crystal	space group	theory	result
BaLaH3O	P21/m	hybrid DFT (HSE06)	computed minimum direct band gap 4.03 eV; computed fundamental gap including spin–orbit effects 3.77 eV
SrV2O5	Pmmn	hybrid DFT (HSE06)	computed minimum direct band gap 3.37 eV; density ρ 4.15 g cm⁻³; decomposition energy (negative if stable) -14 meV per atom
tetragonal Cu3PS2Se2	P-421m	hybrid DFT (HSE06)	computed minimum direct band gap 1.57 eV; computed fundamental gap including spin–orbit effects 1.42 eV
cubic Ag2Br2Cl2Zn	F-43m	hybrid DFT (HSE06)	computed minimum direct band gap 3.00 eV